a free-standing (010) film of 6 cation layers cut from antipolar orthorhombic (Pbca) HfO2, indexed on a 10.0 × 5.2 × 5.0 Å cell, with 2 × (O replaced by NH) on each face per 50 Å² cell; r2SCAN+rVV10 (remark: not checked against measurements); average bond length d_avg of surface O coordinated to 3 metal atoms: 2.08 Å; mean Bader charge qB of μ_3-O at the surface: -1.32 e; average bond length d_avg of surface O coordinated to 4 metal atoms: 2.25 Å; mean Bader charge qB of μ_4-O at the surface: -1.37 e
a free-standing (100) film of 6 cation layers cut from α-PbO2-type (Pbcn) GeO2, indexed on a 4.3 × 5.3 × 4.8 Å cell, with 3 H2O taken up on each face per 25 Å² cell; r2SCAN+rVV10 (remark: not checked against measurements; some molecules are loosely bound and turn easily; sensitive to the arrangement of H); average bond length of 3-fold coordinated O at the surface with the lower vacuum level: 1.90 Å; mean Bader partial charge of O with cation coordination number 3 at the lower-vacuum-level termination: -1.30 e; average bond length of 1-fold cation-coordinated OH at the termination with the lower vacuum level: 1.81 Å; mean Bader charge on OH coordinated to 1 cation on the lower-vacuum-level side: -0.65 e; mean bond length of OH with 2 nearest-neighbour cations at the face of lower vacuum energy: 1.90 Å; average partial charge (Bader) on OH attached to 2 cations on the face where the vacuum level is lower: -0.63 e